Simulation summary

Task: estimate the r2SCAN+SOC result for TaTiW6 (Cmmm).
Answer: volume 16.0 Å³ per atom

Task: estimate the DFT-HSE06 result for YLu2TaO7 (Cmcm).
Answer: volume 12.8 Å³ per atom

Q: What does DFT-PBEsol give for Zn2GeSiP4 (I-4)?
A: The volume is 19.2 Å³ per atom.

Task: estimate the DFT-PBEsol result for SrAg2GaAl (Imm2).
Answer: volume 21.5 Å³ per atom

Task: estimate the PET-OMat-S (machine-learned potential) result for LaYAg2 (P4/mmm).
Answer: volume 26.1 Å³ per atom

Task: estimate the rVV10 result for ScAl4N5 (I-4m2) (under uniaxial strain of -2.25% in the [100] direction).
Answer: volume 11.4 Å³ per atom

Q: What does DFT-PBEsol give for KBaGaO3 (C2/m)?
A: The volume is 18.7 Å³ per atom.

Task: estimate the HSE03 result for CsCl-type iron monosilicide (pressure: 3 GPa).
Answer: volume 9.9 Å³ per atom